{"compound": "triclinic Y5Si2", "space_group": "P1, #1", "method": "r²SCAN", "density [g/cm³]": 4.38, "energy above competing phases [meV/atom]": 59, "cohesive energy [eV/atom]": 4.82, "states at Fermi level [per eV per atom]": 0.57}
{"compound": "ZnScNb2N5", "space_group": "Cm", "method": "r²SCAN", "volume [Å³ per atom]": 12.2}